Simulation summary

Q: What does r2SCAN on HSE06 geometries give for a nitrogen interstitial adjacent to a boron dopant on an aluminum site in wurtzite aluminum nitride in P6$_3$mc, No. 186 (charge +2, spin 1/2, about Cs symmetry, nucleus: N with 1 N at 1.41 Å and 3 Al at 1.94 to 2.21 Å, 1.41 Å from the atom with the most spin) (remark: in a test radical the isotropic part was over 25% off the all-electron value)?
A: The a$_{iso}$(¹⁴N) is 6.18 MHz and the nitrogen-14 anisotropic hyperfine parameter (A∥ − a)/2 is 7.49 MHz.